formula & space group & case & functional & remark & result \\
\hline
AsHgRb & No. 194 & (11$\bar{2}$3) facet & r2SCAN & perhaps lowered by a distortion & surface energy σ 0.31 J/m² \\
CaSn(BO3)2 & R-3 & - & DD-r²SCANH with spin-orbit coupling & - & E$_g$^dir − E$_g$ (DD-r2SCANH) 0.37 eV \\
BHg$_2$Pd$_6$ & No. 225 & - & r2SCAN & - & total magnetic moment per atom 0.00 Bohr magnetons per atom \\
Co$_4$Fe$_3$Ge$_2$ & No. 164 & (01$\bar{1}$2) facet & r2SCAN & - & surface energy σ 2.12 J/m² \\